Computed values

With r2SCAN-D4//ωB97X-D3(BJ), we obtain for the gas-phase dissociative electron attachment e⁻ + SnMeF2 → SnF2⁻ + CH3 (remark: not checked against measurements) a reaction threshold energy from thermochemistry at 0 K of -0.41 eV.

Calculations on a Ga atom (neighbours O at 1.83, 1.85, 1.88 and 1.93 Å; nearest metal Zn at 3.10 Å; 2.61 Å from the defect) at interstitial H (charge 0; as H on metal; nearest metals Zn at 1.7 Å, Zn at 1.8 Å, Ga at 2.6 Å, Ga at 3.3 Å and Zn at 3.3 Å) in a-InGaZnO4 (low density, 5.53 g/cc) with LAK on r2SCAN geometries (remark: a learned potential made the glass; this form is never the stable one in HSE06) yield an atomic s spin population ρ_s in the PAW sphere of -0.001 electrons, a p-electron spin moment of the atom within its PAW sphere of -0.002 electrons and a l = 2 spin population in the atom's PAW augmentation sphere of 0.001 electrons.

Calculations on an isolated pair of neutral Fe and Sb atoms (lowest electronic state found) with scalar-relativistic r2SCAN yield an E(HOMO) at a distance of 0.3 Å of -5.01 eV, an E(HOMO) at a distance of 0.35 Å of -3.74 eV, an E(HOMO) at a distance of 0.4 Å of -4.79 eV, an E(HOMO) at a distance of 0.45 Å of -5.61 eV, an E(HOMO) at a distance of 0.5 Å of -5.35 eV and an E(HOMO) at a distance of 0.6 Å of -4.57 eV.

With ωB97X-D3(BJ), we obtain for the gas-phase TS for protolytic formation of Ir(CH3O)F5 from IrF6 and CH3OH with release of HF (quartet path) a length of the breaking Ir–F bond of 2.50 Å, a Mayer bond order (MBO) of the Ir–F bond being broken of 0.18, a length of the breaking H–O bond of 1.81 Å, a Mayer bond order (MBO) of the H–O bond being broken of 0.04, a bond-forming Ir···O distance of 2.64 Å and a Mayer bond order of the forming Ir-O bond of 0.13.